Computed values

MnCaF₆ (R3̄, no. 148), +1% (0001) biaxial strain by PBEsol → frequency of the lowest Γ-point optical mode (negative values denote imaginary frequencies) 71.23 1/cm
ZnCdGe (Cmcm, no. 63) by AM05 (remark: doubtful: the cell's symmetry or starting geometry may have kept it from a lower structure) → frequency of the lowest Γ-point optical mode (negative values denote imaginary frequencies) -80.68 1/cm
Mg2CuSn (P4/mmm) by HSE06 (remark: doubtful: it relaxed to a cell whose proportions differ from the given one's by over 8%) → frequency of the lowest Γ-point optical mode (negative values denote imaginary frequencies) 84.33 1/cm
ZrScN (P6̄m2, no. 187), +0.75% (112̄0) biaxial strain by HSE06 → frequency of the lowest Γ-point optical mode (negative values denote imaginary frequencies) 48.29 1/cm
Hf₂YN₃ (P3̄m1, no. 164), -2% uniaxial deformation along [0001] by PBEsol → frequency of the lowest Γ-point optical mode (negative values denote imaginary frequencies) 107.4 1/cm
InFe₈ (I4/mmm, no. 139) by r2SCAN → frequency of the lowest Γ-point optical mode (negative values denote imaginary frequencies) 81.13 1/cm
LaPtSn (P-6m2), -3.6% biaxial strain in the (11-20) plane by PET-MAD-S 1.6 (machine-learned potential) → frequency of the lowest Γ-point optical mode (negative values denote imaginary frequencies) 64.44 1/cm
Mg₃Cd₃S₂Se₄ (P3m1, no. 156) by PET-OMat-S (machine-learned potential) → frequency of the lowest Γ-point optical mode (negative values denote imaginary frequencies) 24.87 1/cm, directionally averaged lattice thermal conductivity κL at 300 K 6.122 W m-1 K-1, basal-plane (⊥ c) lattice thermal conductivity at T = 300 K 6.882 W m-1 K-1, lattice thermal conductivity κL along c at 300 K 4.604 W m-1 K-1, average lattice thermal conductivity of the isotopically pure crystal at 300 K 6.339 W m-1 K-1